(10-11)-oriented rhombohedral intermetallic Au2Sn3 surface (R-3c), 11.7 Å thick film / HSEsol+SOC / work function Φ 4.57 eV
LiMgPtSb (F-43m), (110) surface, 6.9 Å film / r2SCAN+rVV10 / work function Φ 2.49 eV
(100)-oriented tetragonal intermetallic BaAg2Al2 surface (I4/mmm), 8.9 Å thick film / LDA / work function Φ 3.00 eV
IrCuZnGa, (100) film, about 10 Å thick, with Au for the outermost Cu / HSE06 / work function Φ 4.59 eV
(110)-oriented tetragonal intermetallic Pd4NiIn5 surface (P4/mmm), 9.0 Å thick film / PBEsol / work function Φ 4.56 eV
monoclinic strontium silver germanide (Sr2AgGe2) (C2/m), (010) slab, 9.3 Å thick film / HISS / work function Φ 2.88 eV
Ni5Si, (010) film, about 11 Å thick / r2SCAN (remark: doubtful) / work function Φ 4.39 eV
CrRh2 (P63/mmc), (0001) surface, 6.4 Å film / LDA (remark: doubtful) / work function Φ 5.07 eV
Sc5Co (C2/m), (100) surface, 20.3 Å film / HSE06 / work function Φ 3.16 eV
(110)-oriented cubic intermetallic HfRuCoAl surface (F-43m), 8.6 Å thick film / MS-PBEl / work function Φ 4.22 eV
(010)-oriented orthorhombic intermetallic WPt5 surface (Cmmm), 11.7 Å thick film / HSE12s / work function Φ 4.96 eV
monoclinic yttrium hafnium zirconium nitride (YHf2Zr3N6) (C2/m), (100) slab, 13.7 Å thick film / r2SCAN / work function Φ 2.16 eV
CaRuGa2 (R-3m), (11-20) surface, 6.3 Å film / PBEsol / work function Φ 3.99 eV
(100)-oriented tetragonal intermetallic ZrRuPdGa surface (I-4m2), 4.2 Å thick film / v2-sregTM / work function Φ 3.96 eV
(110)-oriented tetragonal intermetallic TaW2Mo4 surface (I4mm), 6.7 Å thick film / r2SCAN / work function Φ 4.74 eV
monoclinic indium bismuth selenide (In3BiSe) (P2_1/m), (100) slab, 19.5 Å thick film / PBEsol+D3(BJ) / work function Φ 4.40 eV
Nb6MoCr (I4/mmm), (100) surface, 9.0 Å film / optPBE-vdW / work function Φ 4.59 eV
orthorhombic Ti2C (dititanium carbide) (Pnma), (100) slab, 19.8 Å thick film / PBEsol / work function Φ 2.78 eV
(010)-oriented monoclinic intermetallic MoRuNi surface (P2_1/m), 6.3 Å thick film / HSE06 / work function Φ 4.83 eV
magnesium platinum silver oxide (Mg2PtAg3O6), (010) thin film, t_film ≈ 14 Å, surface ∥ parent {11-20}_hex, Sr replacing the outermost Mg / HISS / work function Φ 3.89 eV
monoclinic calcium lanthanum nitride (Ca5LaN4) (C2/m), (100) slab, 7.6 Å thick film / PBEsol / work function Φ 3.13 eV
(110)-oriented tetragonal intermetallic Ti2RuAu surface (P4/mmm), 6.4 Å thick film / r2SCAN+SOC / work function Φ 4.33 eV
(111)-oriented cubic intermetallic RhIn2 surface (Fm-3m), 10.9 Å thick film / r2SCAN+SOC / work function Φ 4.12 eV
(101)-oriented tetragonal intermetallic Zr5Al3 surface (I4/mcm), 4.8 Å thick film / r2SCAN / work function Φ 3.70 eV [lab value: Zr5Al3 (phase not stated): work function 3 eV (1550 K, approximate)]
(10-11)-oriented hexagonal intermetallic Ti2Ta surface (P6/mmm), 6.8 Å thick film / HSEsol (remark: doubtful: a label or description may not fit the structure that was computed) / work function Φ 4.62 eV
tetragonal barium lanthanum oxide (Ba3LaO4) (I4/mmm), (100) slab, 8.0 Å thick film / r2SCAN+D4 / work function Φ 2.55 eV
(110)-oriented cubic intermetallic CaZn surface (Pm-3m), 10.2 Å thick film / r2SCAN+rVV10 / work function Φ 3.17 eV
(010)-oriented orthorhombic intermetallic LuNi surface (Pnma), 6.0 Å thick film / HSE06 / work function Φ 3.65 eV
(100)-oriented tetragonal ordered ZrIn0.5Al0.5 surface (I-4m2), 10.4 Å thick film / HSE06 / work function Φ 3.79 eV
(100)-oriented orthorhombic intermetallic Ca2LaIr surface (Pnma), 7.5 Å thick film / PBEsol / work function Φ 2.65 eV
Nb6CN2, (10-10) film, about 9 Å thick (on the ordered crystal's own axes) / LDA / work function Φ 3.86 eV
(110)-oriented tetragonal intermetallic TiTaNiAu surface (P4mm), 9.0 Å thick film / TASK / work function Φ 4.13 eV